Simulation summary

Within r²SCAN, an O atom (bonded to 3 Ga and 1 Zn at 1.83 to 2.44 Å) in amorphous Ga-Zn-O with Ga:Zn = 5:1 (defect-free, quenched sample 3) (remark: such values missed their lab check; a learned potential made the glass) is found to have a ¹⁷O quadrupolar coupling constant C_Q of 4.25 MHz and a quadrupolar asymmetry parameter ηQ of 0.35. Within r²SCAN, an O atom (bonded to 2 Ga and 1 Zn; 3.25 Å from the defect) at interstitial H (charge -1; as a hydroxyl; nearest metals Zn at 2.4 Å, Zn at 2.5 Å, Ga at 2.6 Å, Zn at 2.7 Å and Ga at 2.9 Å) in amorphous Ga-Zn-O with Ga:Zn = 1:1 (remark: such values missed their lab check; a learned potential made the glass; metals trap two of the electrons) is found to have a ¹⁷O quadrupolar coupling constant C_Q of 5.55 MHz and a quadrupolar asymmetry parameter ηQ of 0.23.